Simulation summary

r²SCAN predicts that Ti2ZnN MAX phase (-1% equibiaxial strain in (0001)) has a length of lattice vector a of 2.974 angstrom, a lattice constant c of 13.40 angstrom, a ρ_calc of 5.663 g/cm3, an average nearest-neighbor distance of 2.245 angstrom, a minimum first-shell coordination distance d_min of N of 2.060 angstrom and a longest N–neighbour distance in the first coordination sphere of 2.060 angstrom.